crystal  space group  system  theory  remark  result
PbBi2SnO6  R32  at 5 GPa  PET-OMAD-S (machine-learned potential)  -  volume 15.5 Å³ per atom
4H-silver  No. 194  -  DFT-PBEsol  without LO-TO splitting  highest zone-center phonon frequency 178 cm⁻¹
Sn2Ge2SSe3  No. 6  (001) in-plane biaxial strain of +3%  r²SCAN+rVV10  doubtful  mean electron effective mass 0.39 electron masses
YScNb2O8  No. 1  uniaxial strain ∥ [010]: -1.5%, transverse dimensions constant  DFT-PBE  -  mean distance to the nearest neighbour 2.011 Å; shortest distance from Y to its first shell of neighbours 2.183 Å; longest distance from Y to its first shell of neighbours 2.373 Å
Ta2O5 (tantalum pentoxide)  No. 65  -0.8% [001] uniaxial strain  DFT-PBE  without LO-TO splitting  highest zone-center phonon frequency 833 cm⁻¹
Ag6CSe  No. 187  -  DFT-r2SCAN  doubtful: it includes the strain energy of another functional's geometry  formation energy 0.64 eV per atom
Sc5Al2N7  No. 166  -  PET-OMat-S (machine-learned potential)  -  bulk modulus 202 GPa
PbCdSSe  No. 160  -  DFT-PBEsol  -  calculated band gap 0.51 eV